Simulation summary

At the hybrid DFT (HSE06) level, LiN₆Na [P2/m, no. 10] (remark: doubtful: it includes the strain energy of another functional's geometry) shows an alloy formation enthalpy from the C2/m parent compounds LiN₃ and NaN₃ of 14.05 meV/atom.

According to B3LYP, Li₃N₁₂Na [C2/m, no. 12] (remark: doubtful: it includes the strain energy of another functional's geometry) has an alloy formation enthalpy from the C2/m parent compounds LiN₃ and NaN₃ of 11.05 meV/atom.